loss of N(CH3)2 from surface-bound AlH(N(CH3)2), giving AlH* + N(CH3)2*, on Al/Ir-terminated IrAl(110) by optB88-vdW//rev-vdW-DF2 (remark: this method puts whole depositions too far uphill; a bond is so stretched that an adsorbate may be little more than its pieces) => ΔrE for separately adsorbed species 0.82 eV